DFT results

SiO2 on the polar faces of GaN, Ga atom (bonded to 2 O at 1.83 to 2.06 Å and 2 N at 1.90 Å; 2.0 Å from the defect's centre; 0.8 Å into the GaN from the interface at the Ga face (0001) of GaN) at an N vacancy (charge +3; 1.3 Å into the GaN from the interface at the Ga face (0001) of GaN) in a stack / HSE06 ΔSCF (remark: atoms' shifts narrowly missed their lab check; one small model of the interface; includes a wider rearrangement of the stack; atoms move off their sites; not converged with the cell's size) / shift in the gallium 2p core-electron binding energy from its mean inside the pristine GaN: 2.00 eV
Ni(CH2CHCH2)2 adsorbed on Al-terminated Ni2Al3(10-11) / optB88-vdW//rev-vdW-DF2 (remark: the same calculation in rev-vdW-DF2 missed its lab check on binding energies; some starts fell apart, so it may be short-lived) / harmonic Gibbs free energy of adsorption at 10 Pa and 200 °C: -2.21 eV / harmonic Gibbs free energy of adsorption at 10 Pa and 300 °C: -1.95 eV / harmonic Gibbs free energy of adsorption at 10 Pa and 400 °C: -1.69 eV